{"formula": "Ru3Sn7", "sg": "Im-3m", "case": "Ag_Sn (7-fold site), 1 of 28 replaced", "xc": "MACE-MPA-0+D3(BJ) (machine-learned potential)", "substitution energy [eV]": 1.39}
{"formula": "ScCoBN", "sg": "P4/nmm", "case": "In_Sc, 1 of 8 replaced", "xc": "optB86b-vdW", "remark": "doubtful: it includes the strain energy of another functional's geometry", "substitution energy [eV]": 5.06}
{"formula": "ZnIn2", "sg": "Fm-3m", "case": "Ag_In, 1 of 16 replaced", "xc": "r2SCAN+SOC", "substitution energy [eV]": 0.21}
{"formula": "SrIr5Zn7", "sg": "C2", "case": "Mg_Zn (next to 4 Ir and 6 Zn), 1 of 14 replaced", "xc": "PET-OMat-S (machine-learned potential)", "substitution energy [eV]": 0.10}
{"formula": "Cu2CdO4", "sg": "I41/a", "case": "Hg substituting for Cd, 1 in 4", "xc": "r2SCAN", "substitution energy [eV]": 2.18}
{"formula": "anti-CdI2-type dititanium oxide", "case": "F_O, 1 of 9 replaced", "xc": "SevenNet-l3i5 (machine-learned potential)", "substitution energy [eV]": 1.02}
{"formula": "Na3GaI4", "sg": "I4/mmm", "case": "Zn substituting for Ga, 1 in 4", "xc": "r2SCAN", "substitution energy [eV]": 0.89}
{"formula": "TiAl3-type Pd3In", "sg": "I4/mmm", "case": "Fe substituting for Pd (site 2 of 2), 1 in 24", "xc": "BEEF-vdW", "remark": "doubtful: it includes the strain energy of another functional's geometry", "substitution energy [eV]": 1.00}
{"formula": "In2Ga5P6As", "sg": "P1", "case": "Al_In (next to 2 As and 2 P), 1 of 4 replaced", "xc": "mBEEF", "remark": "doubtful: it includes the strain energy of another functional's geometry", "substitution energy [eV]": -0.99}
{"formula": "Yb4Rh7Sb6", "sg": "Im-3m", "case": "Pb_Sb, 1 of 24 replaced", "xc": "r2SCAN", "substitution energy [eV]": 0.96}
{"formula": "4H-SnS2", "sg": "P63mc", "case": "Sc substituting for Sn, 1 in 8", "xc": "SCAN+rVV10", "remark": "doubtful: it includes the strain energy of another functional's geometry", "substitution energy [eV]": -2.66}
{"formula": "Ti2Co3Al3", "sg": "P4mm", "case": "Si substituting for Al (12-fold site), 1 in 12", "xc": "PBEsol", "substitution energy [eV]": -0.40}